Q: What does r2SCAN give for BaRh2H7 (Cmmm)?
A: The r2SCAN superconducting gap anisotropy on the Fermi surface is 126 %, the ξ_0 (clean limit, r2SCAN) is 751 nm, the λ_L (clean limit, r2SCAN) is 52 nm, the λ⟨ω²⟩ (r2SCAN) is 3278 meV² and the r2SCAN logarithmically averaged phonon energy ħω_log is 62.8 meV.

Task: estimate the r2SCAN result for Li7In (Fm-3m, No. 225).
Answer: r2SCAN superconducting gap anisotropy on the Fermi surface 40 %, ξ_0 (clean limit, r2SCAN) 416 nm, λ_L (clean limit, r2SCAN) 52 nm, λ⟨ω²⟩ (r2SCAN) 263 meV², r2SCAN logarithmically averaged phonon energy ħω_log 13.3 meV and B_c(0 K) 12 mT